Computed values

c-Si, monovacancy neighboring the lithium interstitial, charge state +1, S = 1, approximately C_3v symmetry
functional: DD-PBE0 on HSE06 geometries
total lithium spin population: 0.27 electrons
total silicon spin population: 1.73 electrons

interstitial Pt impurity in hydrogenated silicon nitride dielectric (amorphous SiN:H, [H] = 20 at.%), q = -1, midgap Fermi level, mean over the most stable site in each supercell
functional: DD-PBE0 on r2SCAN geometries
remark: not checked against measurements; the glass is a bond-switching model; the glass settled further in some cells; charge or spin leaves the guest in some cells
incorporation energy relative to an isolated Pt atom: -3.45 eV

one cadmium atom on free-standing monolayer 1H-WSe₂ with oxygen in place of one selenium of the upper face
functional: RPBE on r2SCAN+rVV10 geometries
remark: not checked against measurements
penetration barrier from above, relative to the landing site: 6.26 eV
bottom-to-top penetration barrier (Eb) from the as-landed adsorbed state: 6.34 eV

HCOOH* → HCO* + OH* step on acac-precovered Mo(321) (1.8 acac nm⁻²), 1.67 nm² cell, acac: acetylacetonate
functional: harmonic transition-state theory on RPBE//rev-vdW-DF2
remark: the layer has a lower arrangement that the search missed
log10 of the forward rate coefficient in s⁻¹ at 200 °C: 7.6
log10 of the forward rate coefficient in s⁻¹ at 300 °C: 8.5
log10 of the forward rate coefficient in s⁻¹ at 400 °C: 9.2
lg(k_rev/s⁻¹) at 300 °C, site-normalised, unit coverages: -5.5

single Pd-for-Ir substitution 0.3 Å under the mixed Al–Ir termination of IrAl(110)
functional: BEEF-vdW on rescaled rev-vdW-DF2 geometries
remark: the same calculation in rev-vdW-DF2 missed its lab check on pure metals
formation energy of substitutional Pd on the Ir site (referenced to the elemental solids): -0.25 eV
segregation energy E_seg with respect to the same type of site at a depth of 4.4 Å (negative if this site is favoured): -0.73 eV

PtAl₂ (space group Fm-3m), C1 fluorite lattice, fully relaxed shear along [-1-12] on the (111) plane
functional: r2SCAN
Cauchy shear stress τ under 1.4% shear deformation: 0.54 GPa
Cauchy shear stress τ under 3.5% shear deformation: 1.29 GPa
Cauchy shear stress τ under 7% shear deformation: 2.20 GPa
Cauchy shear stress τ under 8.8% shear deformation: 2.44 GPa

β-Si₃N₄(0001) functionalized with NH₂ at 6.0/nm² and NH at 6.0/nm², band of the antisymmetric N-H stretch of NH2 bonded to Hf (3 modes per cell) at the reacting site after the step N-HfCl(NH2)2* + NH3 → N-Hf(NH2)3* + HCl (earlier: HfCl4 binds at N-H and loses Cl as HCl, then NH3 replaces the grafted group's Cl with NH2, releasing HCl (twice)), supercell cross-section 1.5 nm²
functional: PBEsol
remark: the product may have lower forms
average bond length for the stretching mode: 1.023 Å

antipolar orthorhombic (Pbca) HfO2 with Ce on 6.25% of the cation sites, clamped to the polar phase's (001) plane at +1% biaxial strain, in its own lowest orientation, one quasi-random Hf30Ce2O64 cell
functional: r2SCAN+rVV10
effective coordination number of cerium: 6.8
average bond length of Ce: 2.267 Å
effective coordination number of hafnium: 6.8
average bond length of Hf: 2.143 Å
effective coordination number of oxygen: 3.4
average bond length of O: 2.147 Å

SnS-type monolayer of Pb₂SSe (Pb and S above, Pb and Se below), paraelectric reference structure, lattice constants of the ferroelectric phase
functional: r2SCAN
remark: not checked against measurements
total energy with respect to the polar structure: 8.16 meV per 4-atom cell

α-cristobalite SiO2(101) with 2.4 OSiMe3 and 2.4 OH per nm², intact adsorbed SiF2, coverage 0.61 per nm²
functional: r2SCAN on r2SCAN+rVV10 geometries
remark: one of several forms of this termination; at best metastable, as a reacted form is lower
vacuum-level shift upon adsorption (vs. the adsorbate-free surface): 0.19 eV

bare α-Al₂O₃(1-102) slab, ordered monolayer of the thiol C12H26S (R-SH → RS* + H*, R = dodecyl, H* on a surface anion), molecular coverage 2.74 nm⁻², 2 per periodic cell
functional: r2SCAN+rVV10 on rev-vdW-DF2 geometries
remark: this kind of calculation missed its lab check; such changes were mostly too negative
coating-induced work function change Δφ from the vacuum level shift under flat-band conditions: 0.24 eV

cubic ZnS (F-43m) with a 3.12% I fraction on the S sublattice (8.0×10²⁰ cm⁻³), without spin-orbit coupling, periodic arrangement of neutral dopant atoms, undoped bulk r2SCAN cell dimensions
functional: r2SCAN
remark: the same calculation in HSE06 missed its lab check
rigid-band blue shift of the absorption edge of the undoped host at the same electron density: 1.116 eV
electron optical mass (pristine host, rigid-band model, same carrier concentration): 0.455 m₀
unscreened intraband plasma energy ħω_p of the dopant-free host with the Fermi level rigidly shifted to the same electron density: 1.56 eV

amorphous In-Zn-O with In:Zn = 1:5, Zn atom (bonded to 4 O at 1.95 to 2.01 Å), non-defective cell, melt-quench realization 4
functional: LAK on r2SCAN geometries
remark: such values missed their lab check; a learned potential made the glass
⁶⁷Zn NMR quadrupolar coupling parameter C_Q: 15.7 MHz

4H-SiC(0001) surface with each topmost Si atom terminated by one H atom, etch step (*C)3Si• + CH3F(g) → (*C)3SiF + CH3(g) (the dangling bond taking F from CH3F), supercell cross-section 0.98 nm²
functional: HSE06-D3(BJ)//r2SCAN+rVV10
remark: on the hexagonally stacked one of this polytype's two terraces
computed electronic gap of the starting thin slab model, counting surface states: 2.21 eV
E_HOMO (slab, before reaction, vs. vacuum): -5.63 eV
E_LUMO (slab, before reaction, vs. vacuum): -3.42 eV
computed electronic gap of the thin slab model at the TS geometry, counting surface states: 0.99 eV
computed electronic band gap of the thin slab model at the end of the step, including surface states, with any evolved gas removed: 3.42 eV
E_HOMO − E_vac of the slab (after the step, any gaseous product desorbed): -6.71 eV

gaseous BuPO3H2, name: butylphosphonic acid
functional: G0W0@ωB97X-D3(BJ)//ωB97X-D3(BJ)
IE of occupied level 7, numbered from the top with degenerate levels merged: 13.4 eV
IE of occupied level 8, numbered from the top with degenerate levels merged: 14.0 eV
IE of occupied level 9, numbered from the top with degenerate levels merged: 15.0 eV
IE of occupied level 10, numbered from the top with degenerate levels merged: 15.1 eV
IE of occupied level 11, numbered from the top with degenerate levels merged: 15.3 eV
IE of occupied level 12, numbered from the top with degenerate levels merged: 16.0 eV

reaction Ir(MeCp)(chd)* → Ir(MeCp)* + chd* on Ir(111) precovered with 5.6 CO per nm², 1.61 nm² cell, chd: 1,3-cyclohexadiene
functional: rev-vdW-DF2
remark: DFT didn't follow the whole path
dTS(Ir-C), breaking bond: 2.14 Å
magnitude of the imaginary vibrational wavenumber at the saddle point, slab kept rigid: 154 cm-1
net QTAIM charge on the adsorbate in the transition state: 0.88 e
ZPE difference between transition state and initial state: -0.03 eV